Computed values

At the DD-PBE0 on HSE06 geometries level, a manganese–scandium defect pair (Mn_Ga–Sc_Ga) in wurtzite GaN (charge -1, spin 5/2, about Cs symmetry, nucleus: Ga with 4 N at 1.91 to 1.97 Å, 3.17 Å from the atom with the most spin) shows a ⁶⁹Ga quadrupole coupling constant of -12.7 MHz and a Voronoi spin population of the atom of 0.008 electrons.

At the rev-vdW-DF2 level, solid Os(cod)(C7H7F) (C7H7F has SMILES Cc1ccc(F)cc1) (ordered model of a disordered molecular solid, space group P21/c, 4 formula units in the primitive cell, assumed isostructural with the ruthenium analog) shows a mean Os-C bond length of 2.213 Å, a shortest intermolecular C···H distance of 2.59 Å, a shortest intermolecular H···H distance of 2.19 Å and a shortest intermolecular C···C distance of 3.49 Å.

At the B3LYP-D4/C-PCM level, the intermediate in the aqueous cleavage of the Ge-O bond of GeH2(GeH3)-OH (a cluster model of germanium) by water (3 further explicit waters, in pure water, associative path; at this point: adduct) shows a Ge–O_LG distance (LG: leaving group) of 2.162 Å.

At the rev-vdW-DF2 on r2SCAN+rVV10 geometries level, the reaction Si-N + H2 → Si-H + H-N of one molecule with one Si-N bond in a-SiCN:H (21 at.% H, Si46N32C26H28) (at the bond site of the lowest-energy saddle point identified) (remark: barely checked against measurements; the glass is a bond-switching model; this glass's gap and easiest reactions may be those of defects; probably about 0.2 eV too low, to judge by coupled cluster on molecules) shows an Ea (from the molecule's lowest state next to the bond) of 0.87 eV.

According to r2SCAN molecular dynamics, one impact of a neutral 50 eV Ar atom on α-cristobalite SiO2(101) with 2.4 OSiMe3 and 2.4 OH per nm² (incident along the normal, on a line that passes 1.79 Å from H 0.4 Å above the top and 1.19 Å from H 0.1 Å below the top, slab at 0 K, depths below the host's highest atom, negative above it) (remark: one trajectory, not a mean) has a r(projectile–nearest atom) at t = 26.5 fs of 2.14 Å, a r(projectile–nearest atom) at t = 30.9 fs of 2.33 Å, a r(projectile–nearest atom) at t = 43.6 fs of 1.52 Å, a r(projectile–nearest atom) at t = 50.5 fs of 1.83 Å, a r(projectile–nearest atom) at t = 138.5 fs of 2.62 Å and a r(projectile–nearest atom) at t = 260.4 fs of 2.94 Å.

At the HSE06 ΔSCF on r2SCAN+rVV10 geometries level, a Cl atom (bonded to B; one of 3 alike) of intact adsorbed BCl3 on Si0.5Ge0.5(100) with all dimers as OH–Si–Ge–H, alternating in orientation along the row (adsorbate coverage of 0.82 per nm²) (remark: its lab check passed, but had no case like this; one random arrangement of the alloy) shows a BE(Cl 2p3/2) relative to E_vac of the surface prior to adsorption (single-line experimental calibration) of 203.82 eV.

At the LAK on r2SCAN geometries level, an O atom (bonded to 3 Ga; 3.01 Å from the defect) at interstitial H (charge +1; as a hydroxyl; nearest metals Ga at 2.5 Å, Ga at 2.7 Å, Ga at 2.7 Å, In at 2.7 Å and Ga at 3.3 Å) in a-In-Ga-O (cation ratio In:Ga = 1:2) (remark: such values missed their lab check; a learned potential made the glass) shows a ¹⁷O NMR quadrupolar coupling parameter C_Q of 4.15 MHz.

According to r2SCAN, heavily Pb-doped Si3Ge (P-4m2) with 6.25% substitution on the Ge sublattice (7.5×10²⁰ cm⁻³) (periodically doped ordered alloy, neutral impurities, r2SCAN cell parameters from before doping, excluding SOC) (remark: not checked against measurements) has a theoretical undoped host band gap of 0.553 eV and a theoretical Eg between filled and empty bands (doped supercell, sampled k-points) of 0.458 eV.